Formula; Symmetry; Method; Result
ordered Mg0.2Hg0.8Te; I-4m2, no. 119; the study of doping limits (r²SCAN+rVV10, against HSE06's band edges); "n-type doping limit below the conduction-band bottom -0.42 eV; p-type doping limit above the valence-band top -0.12 eV; lower doping limit -0.42 eV"
Cd2OS; I-42d, no. 122; the study of doping limits (r²SCAN, against HSE06's band edges); "n-type doping limit below the conduction-band bottom -1.93 eV; p-type doping limit above the valence-band top 0.63 eV"
Hg3As4O12I2; P-1, no. 2; the study of doping limits (r²SCAN+rVV10, against HSE06's band edges); n-type doping limit below the conduction-band bottom -0.14 eV
NbW2Se2S3Cl; R3m, no. 160; the study of doping limits (r²SCAN+rVV10, against HSE06's band edges); n-type doping limit below the conduction-band bottom 1.20 eV
WTeSe; P-6m2, no. 187; the study of doping limits (r²SCAN+rVV10, against HSE06's band edges); n-type doping limit below the conduction-band bottom -1.31 eV
luzonite Ga3AlAs4; P-43m; the study of doping limits (r²SCAN, against HSE06's band edges); "n-type doping limit below the conduction-band bottom -0.22 eV; p-type doping limit above the valence-band top -0.59 eV"
ZnIn2GeN4; Pc, no. 7; the study of doping limits (r²SCAN, against HSE06's band edges); "n-type doping limit below the conduction-band bottom -1.20 eV; p-type doping limit above the valence-band top 1.25 eV"
AlN; F-43m; the study of doping limits (r²SCAN, against HSE06's band edges); "n-type doping limit below the conduction-band bottom -1.59 eV; p-type doping limit above the valence-band top 0.44 eV; higher doping limit 0.44 eV"